Formula & Space group & Method & Result \\
\hline
Sc5Sb3S & No. 193 & GGA-PBEsol & elastic constant C33 140.1 GPa; elastic constant C44 50.82 GPa; Poisson's ratio (Hill average) 0.235 \\
SrMgO2 & No. 152 & HSEsol & elastic constant C33 152.4 GPa; elastic constant C44 40.48 GPa; highest zone-centre vibration of the computed cell 670.0 cm⁻¹; Poisson's ratio (Hill average) 0.312; longitudinal speed of sound in a polycrystal 6.239 km/s; transverse speed of sound in a polycrystal 3.260 km/s \\
IrPtNi3Al5 & P4mm & GGA-PBEsol & elastic constant C33 229.9 GPa; elastic constant C44 116.7 GPa; Poisson's ratio (Hill average) 0.324; longitudinal speed of sound in a polycrystal 5.664 km/s; transverse speed of sound in a polycrystal 2.889 km/s; elastic Debye temperature 414.2 K \\
Ti2WMn3 & No. 123 & GGA-PBEsol & elastic constant C33 428.1 GPa; elastic constant C44 73.21 GPa; largest spin moment on one atom 0.494 μB; Poisson's ratio (Hill average) 0.310 \\
YSc2GaC & P4/mmm & GGA-PBEsol & elastic constant C33 226.7 GPa; elastic constant C44 67.17 GPa; Poisson's ratio (Hill average) 0.182; longitudinal speed of sound in a polycrystal 6.712 km/s; transverse speed of sound in a polycrystal 4.185 km/s; elastic Debye temperature 514.3 K \\
RhPt2Al4 & No. 166 & GGA-PBEsol & elastic constant C33 295.8 GPa; elastic constant C44 88.04 GPa; Poisson's ratio (Hill average) 0.279; longitudinal speed of sound in a polycrystal 5.586 km/s; transverse speed of sound in a polycrystal 3.093 km/s; elastic Debye temperature 415.9 K \\